Computed values

[hybrid DFT (HSE06)] cuprous phosphide (Cu3P) [P6_322, no. 182]: density of states within about 0.2 eV of the Fermi level = 0.159 states/eV per atom
[AM05] SrCaPd2Zn [Imm2]: density of states within about 0.2 eV of the Fermi level = 0.405 states/eV per atom
[DFT (r2SCAN)] Zr2HfC2N [P-3m1], on the lattice of Zr2NbC2N: density of states within about 0.2 eV of the Fermi level = 0.160 states/eV per atom, Drude plasma energy (mean over directions) = 5.469 eV, Drude plasma energy (in the basal plane) = 5.865 eV, Drude plasma energy (along c) = 4.576 eV, resistivity times mean free path, ρλ (mean over directions) = 15.47 10⁻¹⁶ Ω m², resistivity times mean free path, ρλ (in the basal plane) = 13.46 10⁻¹⁶ Ω m²
[LAK] Hf-Ta-Ag compound HfTaAg [P4/nmm, no. 129]: density of states within about 0.2 eV of the Fermi level = 0.851 states/eV per atom
[DFT (LDA)] Nb-Pd compound Nb5Pd [Cmmm, no. 65], -1% (010) biaxial strain: density of states within about 0.2 eV of the Fermi level = 0.890 states/eV per atom
[DFT (LDA)] ZrAu [Cmcm]: density of states within about 0.2 eV of the Fermi level = 1.184 states/eV per atom, mean Fermi velocity = 2.386 10⁵ m/s
[DFT (LDA)] Pt2Si [I4/mmm]: density of states within about 0.2 eV of the Fermi level = 0.337 states/eV per atom, mean Fermi velocity = 7.951 10⁵ m/s
[hybrid DFT (HSE06)] Ni1 Sb1 Te1 [Pmn2_1, no. 31]: density of states within about 0.2 eV of the Fermi level = 0.416 states/eV per atom
[hybrid DFT (HSE06)] Mg3Ga [Pm-3m]: density of states within about 0.2 eV of the Fermi level = 0.322 states/eV per atom, mean Fermi velocity = 12.07 10⁵ m/s
[mBEEF] Sr-Cu-Bi compound SrCuBi [I4_1md, no. 109]: density of states within about 0.2 eV of the Fermi level = 0.206 states/eV per atom
[hybrid DFT (HSE06)] Hf3ZrC2N2 [P-6m2]: density of states within about 0.2 eV of the Fermi level = 0.200 states/eV per atom
[r2SCAN+SOC] La-Pt-Al compound LaPt4Al3 [R-3m, no. 166], +2.25% (11-20) biaxial strain: density of states within about 0.2 eV of the Fermi level = 0.254 states/eV per atom
[DFT (LDA)] triniobium tin (Nb3Sn) [Pm-3n, no. 223], with the lattice vectors of Mo3Sn: density of states within about 0.2 eV of the Fermi level = 1.298 states/eV per atom
[DFT (LDA)] Ti-Ir-Cu compound TiIrCu [I4mm, no. 107], with the lattice vectors of TiNiCu: density of states within about 0.2 eV of the Fermi level = 0.322 states/eV per atom, mean Fermi velocity = 2.811 10⁵ m/s, Drude plasma energy (mean over directions) = 2.500 eV, Drude plasma energy (in the basal plane) = 2.744 eV, Drude plasma energy (along c) = 1.920 eV, resistivity times mean free path, ρλ (mean over directions) = 33.59 10⁻¹⁶ Ω m²
[DFT (LDA)] GaAl3N2Sb2 [P-4m2]: density of states within about 0.2 eV of the Fermi level = 0.218 states/eV per atom
[vdW-DF-cx] yttrium cobalt phosphide (YCo2P2) [I4/mmm, no. 139], -2.4% (100) biaxial strain: density of states within about 0.2 eV of the Fermi level = 0.498 states/eV per atom, spin polarisation near the Fermi level = -13.00 %, largest spin moment on one atom = 0.608 μB
[hybrid DFT (HSE06)] hafnium vanadium phosphide (Hf3VP4) [P3m1, no. 156]: density of states within about 0.2 eV of the Fermi level = 0.274 states/eV per atom, spin polarisation near the Fermi level = -6.07 %
[MS2] yttrium germanide (YGe2) [P6/mmm, no. 191], with the lattice vectors of YSi2: density of states within about 0.2 eV of the Fermi level = 0.539 states/eV per atom, mean Fermi velocity = 7.338 10⁵ m/s
[DFT (r2SCAN)] V2Cr3 [I4/mmm], +1% biaxial strain in the (110) plane: density of states within about 0.2 eV of the Fermi level = 0.653 states/eV per atom, energy relative to the unstrained cell = 2.497 meV/atom, mean in-plane stress, positive in tension = 3.179 GPa
[HISS] La-Zn-Ga compound LaZnGa [Ima2, no. 46], with the lattice vectors of LaZnAl: density of states within about 0.2 eV of the Fermi level = 0.306 states/eV per atom
[vdW-DF2] tantalum tungsten vanadium phosphide (Ta2WVP4) [P-6m2, no. 187]: density of states within about 0.2 eV of the Fermi level = 0.416 states/eV per atom
[HISS] Ti6Al2P [P-62m]: density of states within about 0.2 eV of the Fermi level = 0.413 states/eV per atom
[HISS+SOC] Au-In-Sn-Bi compound Au3InSnBi [R3, no. 146], shear strain of +3.6% between the [11-20] and [1-100] directions: density of states within about 0.2 eV of the Fermi level = 0.299 states/eV per atom, energy relative to the unstrained cell = 0.824 meV/atom, shear stress = 0.297 GPa
[DFT (LDA)] A15 trimolybdenum silicide [Pm-3n, no. 223], with the lattice vectors of Ti3Si: density of states within about 0.2 eV of the Fermi level = 0.498 states/eV per atom
[LDA (VWN)] platinum cobalt silicide (PtCo2Si2) [P4/mbm, no. 127]: density of states within about 0.2 eV of the Fermi level = 0.588 states/eV per atom
[DFT (r2SCAN)] 2H-niobium diselenide, shear strain of +1.5% between the [1-100] and [0001] directions: density of states within about 0.2 eV of the Fermi level = 0.927 states/eV per atom
[DFT (LDA)] Mo-Rh compound MoRh2 [Immm, no. 71]: density of states within about 0.2 eV of the Fermi level = 1.087 states/eV per atom, mean Fermi velocity = 3.830 10⁵ m/s
[hybrid DFT (HSE06)] Y-Pt-Au compound YPtAu2 [P4/mmm, no. 123]: density of states within about 0.2 eV of the Fermi level = 0.517 states/eV per atom, mean Fermi velocity = 6.069 10⁵ m/s, elastic constant C11 = 150.5 GPa, elastic constant C12 = 125.0 GPa, elastic constant C13 = 116.7 GPa, elastic constant C33 = 124.2 GPa
[DFT (LDA)] Ru-Ag compound RuAg [P3m1, no. 156]: density of states within about 0.2 eV of the Fermi level = 1.034 states/eV per atom, largest spin moment on one atom = 0.002 μB
[DFT-PBEsol] tantalum arsenide (Ta2As) [P-62m, no. 189]: density of states within about 0.2 eV of the Fermi level = 0.473 states/eV per atom
[r2SCAN+D3(BJ)] Ag2 Cd1 Pb1 S2 Se2 [Fmm2, no. 42]: density of states within about 0.2 eV of the Fermi level = 0.097 states/eV per atom
[optB88-vdW] Mo3Al2 [P4/mbm]: density of states within about 0.2 eV of the Fermi level = 0.836 states/eV per atom